First-principles data

We ran r2SCAN+rVV10 on Tl2BaBe2F8 (R-3m) and found that its in-plane (ab) electron effective mass is 0.67 m_0. When Na4SrGe2Se6 (C2) is calculated with r2SCAN+rVV10, the effective electron mass at 2° to the a* axis is 0.58 m_0, the electron effective mass along the b axis is 0.60 m_0 and the effective electron mass at 2° to the c direction is 1.3 m_0. We ran r2SCAN+rVV10 on rhombohedral Bi2MgS4 (R-3m, No. 166) and found that its in-plane (ab) electron effective mass is 0.20 m_0 and its me*[001] is 23 m_0. We ran r2SCAN+rVV10 on ThH2I2 (R-3m) and found that its in-plane (ab) electron effective mass is 1.8 m_0 and its me*[001] is 34 m_0. When tetragonal CsNaTe (P4/nmm, No. 129) is calculated with r2SCAN+rVV10, the in-plane (ab) electron effective mass is 0.26 m_0 and the me*[001] is 0.25 m_0. We ran r²SCAN on monoclinic Li3YBi2S6 (C2/m, No. 12) and found that its electron mass 2° off the a-axis is 0.34 m_0, its electron effective mass along the b axis is 0.37 m_0 and its electron effective mass along a direction 2° from the reciprocal axis c* is 4.7 m_0. When tetragonal BaPr2PdO5 (P4/mbm, No. 127) is calculated with r²SCAN, the in-plane (ab) electron effective mass is 3.1 m_0 and the me*[001] is 3.7 m_0. We ran r2SCAN+rVV10 on monoclinic Cu2Ga2Te3S (C2, No. 5) and found that its electron mass 20° off the a-axis is 0.11 m_0, its electron effective mass along the b axis is 0.13 m_0 and its electron effective mass along a direction 20° from the reciprocal axis c* is 0.15 m_0. We ran r2SCAN+rVV10 on monoclinic Cu3(SeO3)2I2 (C2/m, No. 12) and found that its electron effective mass along the b axis is 0.66 m_0, its electron effective mass along a direction 3° from the reciprocal axis c* is 2.1 m_0 and its electron mass 3° off the a-axis is 3.7 m_0. We ran r²SCAN on monoclinic AgP2 (P21/c, No. 14) and found that its electron effective mass along a direction 4° from the reciprocal axis c* is 0.44 m_0, its electron effective mass along the b axis is 0.44 m_0 and its electron mass 4° off the a-axis is 0.49 m_0. We ran r2SCAN+rVV10 on triclinic C8H10BaN4O8 (P-1, No. 2) and found that its electron effective mass along an axis tilted 12 degrees from [1−11] is 1.2 m_0, its electron effective mass along an axis tilted 11 degrees from [11−1] is 3.6 m_0 and its electron effective mass along an axis tilted 14 degrees from [1−1−1] is 5.8 m_0. We ran r2SCAN+rVV10 on monoclinic Rb2NaAmCl6 (C2/m, No. 12) and found that its electron effective mass along a direction 18° from the reciprocal axis c* is 14 m_0 and its electron effective mass along the b axis is 28 m_0. We ran r²SCAN on monoclinic K2Mg3O4 (C2/c, No. 15) and found that its effective electron mass at 13° to the c direction is 0.40 m_0 and its conduction-band effective mass normal to that direction is 0.43 m_0. We ran r2SCAN+rVV10 on C19H19NS (P21) and found that its electron m* (∥ a) is 2.3 m_0 and its me* (⊥ ab) is 26 m_0. We ran r2SCAN+rVV10 on monoclinic C5H2Br2S3 (P21/c, No. 14) and found that its electron effective mass along a direction 8° from the reciprocal axis c* is 1.6 m_0, its electron effective mass along the b axis is 2.2 m_0 and its electron mass 8° off the a-axis is 4.3 m_0. When PtI3 (C2/c) is calculated with r2SCAN+rVV10, the electron effective mass along an axis tilted 13 degrees from [101] is 0.32 m_0, the electron effective mass along the b axis is 0.35 m_0 and the electron effective mass along an axis tilted 24 degrees from [10−1] is 0.75 m_0. When rhombohedral AgVCl6 (R-3, No. 148) is calculated with r²SCAN, the in-plane (ab) electron effective mass is 1.2 m_0 and the me*[001] is 3.4 m_0. When monoclinic TiP4O12 (C2/c, No. 15) is calculated with r²SCAN, the me*[001] is 3.1 m_0 and the electron effective mass along the b axis is 4.3 m_0. When monoclinic SrPb(CN2)Cl2 (Cm, No. 8) is calculated with r²SCAN, the electron effective mass along the b axis is 0.50 m_0, the electron effective mass along a direction 11° from the reciprocal axis c* is 1.2 m_0 and the electron mass 11° off the a-axis is 3.8 m_0. We ran r2SCAN+rVV10 on orthorhombic Ag2HgSnS4 (Pmn21, No. 31) and found that its electron m* (∥ a) is 0.094 m_0, its me*[001] is 0.098 m_0 and its electron effective mass along the b axis is 0.11 m_0. We ran r2SCAN+rVV10 on Cs2Pt3Se4 (Fmmm) and found that its electron m* (∥ a) is 0.60 m_0, its me*[001] is 1.3 m_0 and its electron effective mass along the b axis is 2.1 m_0. We ran r2SCAN+rVV10 on tetragonal K2AgBr4 (P4/mmm, No. 123) and found that its in-plane (ab) electron effective mass is 0.92 m_0. When AgHgS (C2/m) is calculated with r2SCAN+rVV10, the electron effective mass along an axis tilted 10 degrees from [10−1] is 0.15 m_0, the electron effective mass along the b axis is 0.57 m_0 and the electron effective mass along an axis tilted 5 degrees from [101] is 0.99 m_0. We ran r²SCAN on orthorhombic Sr2ZnS3 (Pnma, No. 62) and found that its electron effective mass along the b axis is 0.28 m_0, its electron m* (∥ a) is 0.59 m_0 and its me*[001] is 1.0 m_0.